Q: What does ωB97M-V//ωB97X-D3(BJ) give for gaseous CFCl2Br (name: bromodichlorofluoromethane)?
A: The Br 4p component of the MO emptied upon vertical ionization is 75 %, the Cl 3p component of the MO emptied upon vertical ionization is 25 % and the hole-orbital RMS radius (vertical ionisation) is 1.8 Å.

Q: What does r²SCAN+rVV10 give for the reaction pyrrole → NC4H4* + H* (by N-H scission, with the H going to the surface's N) on bare TiN(100) (1.16 nm² cell)?
A: The Bader net atomic charge of the reacting Ti at the saddle point is 1.84 e and the Bader net atomic charge of the reacting H at the saddle point is 0.49 e.

Q: What does HSE06 give for amorphous indium zinc oxide (In:Zn = 2:1 in atomic ratio) with interstitial hydrogen (mean of 10 sites, hydroxyl O bonded to 2 In + 1 Zn, EF = E_CBM, relative to ½H2) (remark: a learned potential made the glass; not checked against measurements)?
A: The E^f (q = +1) is -1.20 eV.

Q: What does RPBE//r²SCAN+rVV10 give for the reaction toluidine → C7H8N* + H* (by N-H scission; toluidine = p-toluidine) on clean ruthenium (0001) surface (supercell area of 1.01 nm²) (remark: r2SCAN+rVV10 missed its lab check on barriers)?
A: The ETS − EIS, with the adsorbed state as initial state (IS) is 0.91 eV and the ETS − E(separated reactants) is 0.15 eV.

Q: What does r2SCAN give for an iron-for-silicon substitution (Fe_Si) in low quartz (silica)?
A: The minimum Fe–O interatomic distance in charge state -2 is 1.95 Å and the Δr(Fe) from the lattice site, q = -2 is 0.15 Å.

Task: estimate the RPA+rSE@PBEsol//r²SCAN+rVV10 result for SiH4 on 4H-polytype SiC(0001) whose top Si atoms each carry one OH (molecularly adsorbed at 1.02 per nm²) (remark: not checked against measurements; an idealized termination).
Answer: E_slab+ads − E_slab − E_ads,free -0.18 eV

Q: What does r²SCAN-D4//ωB97X-D3(BJ) give for the gas-phase oxygen atom transfer reaction WOCl4 + CO → WCl4 + CO2 (remark: the same calculation in ωB97M-V missed its lab check on transition metals' reaction enthalpies; strong spin-orbit coupling is left out)?
A: The 298 K reaction enthalpy is 29.7 kJ mol⁻¹.

Q: What does r²SCAN-D4//ωB97X-D3(BJ) give for gaseous Mo(CO)(CNMe) (name: carbonyl(methyl isocyanide)molybdenum) (remark: not checked against measurements; a ground state's spin is unsure)?
A: The IP_ad is 6.05 eV, the vertical electron affinity (VEA) is 0.77 eV and the EA_adiab is 1.21 eV.